| Crystal | Space group | Case | Method | Result |
|---|---|---|---|---|
| hexagonal NbSi2 | P6_222, No. 180 | C40-type, sheared along [-12-10] on the (0001) plane, remaining stresses relaxed to zero | r2SCAN | true stress in shear at 1.4% strain 2.04 GPa; true stress in shear at 3.5% strain 5.07 GPa; true stress in shear at 7% strain 9.98 GPa; true stress in shear at 10.5% strain 14.6 GPa; true stress in shear at 14% strain 18.6 GPa; true stress in shear at 17.5% strain 21.5 GPa |
| GaAs | F-43m, No. 216 | ordered alloy with Cd substituting for 1 of 8 Ga atoms, neutral Ga7CdAs8 supercell, space group F-43m, (111)[11-2] shear, all other stress components relaxed | RPBE | true stress in shear at 42% strain 4.46 GPa |
| cubic Ru | Fm-3m, No. 225 | shear plane (001), shear direction [110], remaining stresses zero | r2SCAN | true stress in shear at 1.4% strain 3.58 GPa; true stress in shear at 3.5% strain 8.97 GPa |
| orthorhombic NiGe | Pnma, No. 62 | structure type MnP, b < a < c, shear plane (101), shear direction [010], all other σ_ij = 0 | r2SCAN | true stress in shear at 1.4% strain 1.37 GPa; true stress in shear at 3.5% strain 3.37 GPa; true stress in shear at 7% strain 6.14 GPa; true stress in shear at 8.8% strain 6.95 GPa; true stress in shear at 10.5% strain 7.10 GPa |
| TaAl3 | I4/mmm | D022 structure, in shear on (001) along [010], other stresses relaxed | r2SCAN | true stress in shear at 1.4% strain 1.64 GPa; true stress in shear at 3.5% strain 4.07 GPa; true stress in shear at 7% strain 7.93 GPa; true stress in shear at 10.5% strain 11.4 GPa; true stress in shear at 14% strain 14.3 GPa; true stress in shear at 17.5% strain 16.5 GPa |
| hexagonal TaSi2 | P6_222, No. 180 | C40-type, sheared along [-12-10] on the (0001) plane, remaining stresses relaxed to zero | r2SCAN | true stress in shear at 20% strain 22.6 GPa; true stress in shear at 20.5% strain 22.6 GPa; true stress in shear at 21% strain 22.5 GPa; true stress in shear at 21.4% strain 22.4 GPa; true stress in shear at 21.9% strain 21.3 GPa; true stress in shear at 22.8% strain 9.34 GPa |